Simulation summary

compound & system & functional & Ge–Si(leaving group) Wiberg bond index & IAO-derived charge of the germanium center [e] & intrinsic atomic orbital (IAO) charge of the departing silicon [e] \\
\hline
first transition state in the aqueous oxidation of the Ge-Si bond of Ge(SiH3)3-SiH3 (a cluster model of SiGe) by H2O2 with HF & 3 further explicit waters, etchant at 1 mol/L, its parts already together, multistep oxidation; at this point: Si-O forms and 2 H transfers & ωB97M-V/SMD//B3LYP-D4 & 0.90 & -0.32 & 0.56 \\